{"formula": "Sr3AgIn", "sg": "Cmcm", "case": "(001) surface, 5.6 Å film", "xc": "r2SCAN+D3(BJ)-ATM", "calculated band gap [eV]": 0.00}